Computed values

crystal  symmetry  functional  remark  formation energy [eV/atom]  measured
monoclinic Ga2Te3  #9  PET-OMAD-S (machine-learned potential)  -  -0.27  Ga2Te3 (α, F-43m): formation enthalpy = -239 kJ/mol
cubic GeIn  #227  DFT-LDA  -  0.22  -
rhombohedral Ca2I6InK  #146  DFT (PBEsol)  -  -1.51  -
tetragonal MoTa2W2  #107  DFT-LDA  -  -0.13  -
MgZn2Sc2O6  R3m  optB88-vdW  -  -3.00  -
tetragonal AgCLu2Ru  #123  SevenNet-0 (machine-learned potential)  -  -0.39  -
trigonal Al2NP  #156  DFT (PBEsol)  -  -0.71  -
TiAl4  R-3m  MACE-MPA-0 (machine-learned potential)  -  -0.11  -
cubic Ag3Ge  #221  DFT-LDA  -  0.08  -
tetragonal B2LuRu2  #139  r2SCAN meta-GGA  -  -0.53  -
tetragonal ordered InP0.25As0.25Sb0.5  #121  MS2  doubtful: it includes the strain energy of another functional's geometry  -0.12  -
rhombohedral AlCo3Y2  #166  HSE06 hybrid DFT  -  0.03  -
rhombohedral Al3MoSc2  #166  DFT (PBEsol)  -  -0.41  -
trigonal Cd5HgTe6  #157  r2SCAN meta-GGA  -  -0.50  -
trigonal LaNaTe2  #164  r2SCAN meta-GGA  -  -1.64  -
monoclinic CdNaO2Rb  #12  r2SCAN meta-GGA  -  -1.29  -
trigonal As2Ba2Sr  #164  vdW-DF2  -  -1.14  -
CdBi2PbO6  R3  DFT (PBEsol)  -  -1.11  -
ScAsTe  P4/nmm  DFT (PBEsol)  -  -1.04  -
trigonal HfMo2N6Nb3  #156  BEEF-vdW  -  -0.80  -
tetragonal La2ScY  #123  r2SCAN meta-GGA  -  0.06  -
NbCr3  Immm  MACE-MPA-0 (machine-learned potential)  -  0.14  -
monoclinic ordered InTeBr0.5I0.5  #8  DFT-LDA  -  -0.62  -
monoclinic BeSeTeZn  #9  PET-MAD-S 1.6 (machine-learned potential)  -  -0.70  -